Within DFT (r2SCAN), TbAu3Al7 (space group R-3c) is found to have an interband imaginary permittivity ε″ at 0.5 eV of 20, an interband imaginary permittivity ε″ at 0.75 eV of 18, an interband imaginary permittivity ε″ at 1 eV of 26, an interband imaginary permittivity ε″ at 1.25 eV of 31, an interband imaginary permittivity ε″ at 1.5 eV of 29 and an interband imaginary permittivity ε″ at 2 eV of 32.
NiRh4Ir5 (space group P4/mmm) was studied in DFT (r2SCAN), where its interband imaginary permittivity ε″ at 3 eV equals 15 and its interband imaginary permittivity ε″ at 5 eV equals 4.3.
Within DFT (r2SCAN), Hf2ZrIrAu2Al3 (space group Amm2) is found to have an interband imaginary permittivity ε″ at 3 eV of 15 and an interband imaginary permittivity ε″ at 5 eV of 10.
Within DFT (r2SCAN), Sc2MgMo (space group Pmmm) is found to have an interband imaginary permittivity ε″ at 3 eV of 13 and an interband imaginary permittivity ε″ at 5 eV of 6.5.
Within DFT (r2SCAN), HfZrZn2 (space group Fm-3m) is found to have an interband imaginary permittivity ε″ at 3 eV of 13 and an interband imaginary permittivity ε″ at 5 eV of 6.9.
CrPd3 (space group I4/mmm) was studied in DFT (r2SCAN), where its interband imaginary permittivity ε″ at 3 eV equals 11 and its interband imaginary permittivity ε″ at 5 eV equals 6.7.
Within DFT (r2SCAN), Zr4C3 (space group C2/m) is found to have an interband imaginary permittivity ε″ at 3 eV of 11 and an interband imaginary permittivity ε″ at 5 eV of 9.1.
Within DFT (r2SCAN), ZnGa4Al2 (space group P21/m) is found to have an interband imaginary permittivity ε″ at 0.5 eV of 248, an interband imaginary permittivity ε″ at 0.75 eV of 165, an interband imaginary permittivity ε″ at 1 eV of 109, an interband imaginary permittivity ε″ at 1.25 eV of 77, an interband imaginary permittivity ε″ at 1.5 eV of 59 and an interband imaginary permittivity ε″ at 2 eV of 29.
Within DFT (r2SCAN), Y2Nb2C3 (space group C2/m) is found to have an interband imaginary permittivity ε″ at 3 eV of 11 and an interband imaginary permittivity ε″ at 5 eV of 8.0.
Within r2SCAN+rVV10, BaAg2InTe4 (space group I-42m) is found to have an interband imaginary permittivity ε″ at 3 eV of 7.6 and an interband imaginary permittivity ε″ at 5 eV of 9.1.
Within DFT (r2SCAN), NiPt3 (space group Cmmm) is found to have an interband imaginary permittivity ε″ at 3 eV of 10 and an interband imaginary permittivity ε″ at 5 eV of 4.9.
Within DFT (r2SCAN), Ce3YN4 (space group Cmmm) is found to have an interband imaginary permittivity ε″ at 0.5 eV of 19, an interband imaginary permittivity ε″ at 0.75 eV of 12, an interband imaginary permittivity ε″ at 1 eV of 8.1, an interband imaginary permittivity ε″ at 1.25 eV of 4.8, an interband imaginary permittivity ε″ at 1.5 eV of 4.3 and an interband imaginary permittivity ε″ at 2 eV of 4.3.
Within DFT (r2SCAN), Mg3Zr2Ga3 (space group Pmmm) is found to have an interband imaginary permittivity ε″ at 3 eV of 15 and an interband imaginary permittivity ε″ at 5 eV of 11.
Within DFT (r2SCAN), Y3Sn4 (space group Cmcm) is found to have an interband imaginary permittivity ε″ at 0.5 eV of 22, an interband imaginary permittivity ε″ at 0.75 eV of 31, an interband imaginary permittivity ε″ at 1 eV of 30, an interband imaginary permittivity ε″ at 1.25 eV of 33, an interband imaginary permittivity ε″ at 1.5 eV of 27 and an interband imaginary permittivity ε″ at 2 eV of 18.
Within DFT (r2SCAN), TiAuSi2 (space group Cmcm) is found to have an interband imaginary permittivity ε″ at 0.5 eV of 27, an interband imaginary permittivity ε″ at 0.75 eV of 26, an interband imaginary permittivity ε″ at 1 eV of 30, an interband imaginary permittivity ε″ at 1.25 eV of 28, an interband imaginary permittivity ε″ at 1.5 eV of 31 and an interband imaginary permittivity ε″ at 2 eV of 27.
Within DFT (r2SCAN), Sr2NiBiN (space group P4/mmm) is found to have an interband imaginary permittivity ε″ at 0.5 eV of 3.7, an interband imaginary permittivity ε″ at 0.75 eV of 3.8, an interband imaginary permittivity ε″ at 1 eV of 4.1, an interband imaginary permittivity ε″ at 1.25 eV of 4.2, an interband imaginary permittivity ε″ at 1.5 eV of 3.0 and an interband imaginary permittivity ε″ at 2 eV of 4.2.
Pt2AuZn5 (space group I4/mmm) was studied in DFT (r2SCAN), where its interband imaginary permittivity ε″ at 3 eV equals 7.5 and its interband imaginary permittivity ε″ at 5 eV equals 5.9.
Within DFT (r2SCAN), La3ZnAl2 (space group P4/mmm) is found to have an interband imaginary permittivity ε″ at 3 eV of 9.9 and an interband imaginary permittivity ε″ at 5 eV of 4.7.
SrMgAu2Ge2 (space group P-3m1) was studied in DFT (r2SCAN), where its interband imaginary permittivity ε″ at 3 eV equals 14 and its interband imaginary permittivity ε″ at 5 eV equals 5.7.
Within DFT (r2SCAN), YRh2PdGa4 (space group R-3m) is found to have an interband imaginary permittivity ε″ at 3 eV of 11 and an interband imaginary permittivity ε″ at 5 eV of 6.8.
Within DFT (r2SCAN), MgRhSn2 (space group Cmcm) is found to have an interband imaginary permittivity ε″ at 3 eV of 16 and an interband imaginary permittivity ε″ at 5 eV of 10.
PtInTe4 (space group C2/m) was studied in r2SCAN+rVV10, where its interband imaginary permittivity ε″ at 0.5 eV equals 26, its interband imaginary permittivity ε″ at 0.75 eV equals 29, its interband imaginary permittivity ε″ at 1 eV equals 28, its interband imaginary permittivity ε″ at 1.25 eV equals 32, its interband imaginary permittivity ε″ at 1.5 eV equals 30 and its interband imaginary permittivity ε″ at 2 eV equals 25.
Y5GeSe5 (space group C2/m) was studied in r2SCAN+rVV10, where its interband imaginary permittivity ε″ at 3 eV equals 4.2 and its interband imaginary permittivity ε″ at 5 eV equals 6.8.
BaPtGa (space group P213) was studied in DFT (r2SCAN), where its interband imaginary permittivity ε″ at 0.5 eV equals 32, its interband imaginary permittivity ε″ at 0.75 eV equals 18, its interband imaginary permittivity ε″ at 1 eV equals 12, its interband imaginary permittivity ε″ at 1.25 eV equals 12, its interband imaginary permittivity ε″ at 1.5 eV equals 13 and its interband imaginary permittivity ε″ at 2 eV equals 12.